We ran TASK on r²SCAN+rVV10 geometries on 2H-MoTe2 (space group P63/mmc) with Ti replacing 4.17% of the Mo atoms (5.4×10²⁰ cm⁻³) (bulk layered crystal, periodic array of neutral dopants, at the undoped r2SCAN+rVV10 lattice, site symmetry mm2, no spin-orbit coupling) (remark: not checked against measurements; another form is close in energy, and other methods may prefer it; one dopant per cell can't show mixed charge states) and found that its number of free carriers per dopant in the host's bands is 0.00. When the N_O–Y_Zr pair in monoclinic zirconium oxide (No. 14) (charge +1, spin 1/2, on the O site with 3 Zr at a mean 2.09 Å, about C1 symmetry, nucleus: Zr with 6 O at 2.07 to 2.28 Å and 1 N at 2.28 Å, 2.28 Å from the atom with the most spin) is calculated with PBEsol on HSE06 geometries, the quadrupole coupling eQVzz/h of ⁹¹Zr is 27.6 MHz and the net spin on the atom (in its Voronoi cell) is -0.004 electrons. When the band of the antisymmetric Ru-C stretch of CH bonded to two C and Ru (mixed with the skeletal bend at CH bonded to two C and Ru; one mode per cell) at the reacting site before the step O-Ru(C5H5)* + H2O → O-Ru(OH)* + CpH (earlier: RuCp2 binds at O-H and loses Cp as CpH) on Q³ α-cristobalite SiO2(101) surface (4.9 SiOH nm⁻²) (1.6 nm² cell) is calculated with r²SCAN+rVV10 (remark: such values missed their lab check in r2SCAN+rVV10), the harmonic wavenumber is 476 cm-1 and the harmonic wavenumber with D in place of H is 450 cm-1. When a Mo vacancy near the interface of amorphous HfO2 on monolayer MoS2 (3.0 Å into the monolayer MoS2 from interface 1, at a site bonded to 6 S, Fermi level at the VBM of monolayer MoS2, against bcc Mo) is calculated with HISS (remark: one site in one model; includes a wider rearrangement of the stack; the carrier is trapped on other atoms nearby; not converged with the cell's size; a hybrid's energy for a metal is a doubtful reference; not checked against measurements), the formation energy (charge +3) is 4.13 eV, the formation energy (charge +1) is 5.71 eV and the formation energy (charge 0) is 7.00 eV. When the P_In–P_In pair in zincblende indium monophosphide (charge 0, atom: In with 4 P at 2.54 to 2.64 Å, 3.9 Å from the defect) is calculated with PBEsol ΔSCF on r²SCAN geometries (remark: such values missed their lab check, which had only other elements; one k-point can split like atoms by about 0.3 eV), the core-level In 3d binding-energy shift (relative to the perfect crystal) is 0.15 eV. We ran DFT (LDA) on perovskite-type BaZrO3 in which carbon replaces 1 of the zirconium atoms in 8 formula units (stress-free, space group Cm, pseudocubic axes a ≤ b ≤ c, single domain at 0 K and fixed strain) (remark: the same calculation in r2SCAN+rVV10 missed its lab check; the cell is polar, so this may be a frozen ferroelectric's response) and found that its mean static permittivity is 36.9, its static permittivity along a is 35.1, its static permittivity along b is 37.7 and its static permittivity along c is 37.7. When SiH2(NHtBu)2 adsorbed on Si(111), with one Cl on each top Si atom (coverage 0.65 per nm², intact) is calculated with HSE06-D3//r²SCAN+rVV10 (remark: not checked against measurements), the adsorption energy (negative if bound) is -0.57 eV. We ran PBE0-D3(BJ)/SMD//B3LYP-D4 on Ga–N bond cleavage in Ga(OH)F(H2O)-NHGa(OH)2(H2O) (a cluster model of GaN) by HF2⁻ in aqueous solution (3 further explicit waters, etchant at 1 mol/L, a path on which the metal first binds the new group) (remark: this method missed its lab check; includes the metal's uptake of water; the metal may hold too few waters; forms with a further bridge, which can be much lower, were left out) and found that its Gibbs energy of the reactant complex relative to the separated reactants (25 °C) is -0.9 kJ/mol, its Gibbs energy of the first transition state relative to the separated reactants (Ga-F forms, 25 °C) is 11.4 kJ/mol, its Gibbs energy of the first intermediate relative to the separated reactants (with the bond whole and a new group other than water on the metal, 25 °C) is -15.3 kJ/mol, its Gibbs energy of the second transition state relative to the separated reactants (Ga-F forms, 25 °C) is 4.7 kJ/mol, its Gibbs energy of the second intermediate relative to the separated reactants (with the bond whole and a new group other than water on the metal, 25 °C) is -20.1 kJ/mol and its Gibbs energy of the third transition state relative to the separated reactants (Ga-N breaks and H transfer, 25 °C) is 42.3 kJ/mol.